{"compound": "SmCo2P2", "space_group": "I4/mmm", "method": "GGA-PBEsol", "cell parameter a [Å]": 3.803, "c lattice constant [Å]": 9.624, "calculated density [g/cc]": 7.878, "mean nearest-neighbour (NN) spacing [Å]": 2.368, "minimum first-shell coordination distance d_min of Sm [Å]": 2.972, "d_max from Sm to its first coordination shell [Å]": 3.067}
{"compound": "FeCoZn", "space_group": "P6_3/mmc", "method": "GGA-PBEsol", "E_f [eV/atom]": 0.1}
{"compound": "bismuth diselenide (BiSe2)", "space_group": "C2/m", "system": "-2.4% uniaxial strain along [010]", "method": "r2SCAN+D3(BJ)", "electron effective mass [m0]": 0.22}
{"compound": "YCoIr4", "space_group": "Cmmm", "method": "r²SCAN", "d_max from Co to its first coordination shell [Å]": 2.556}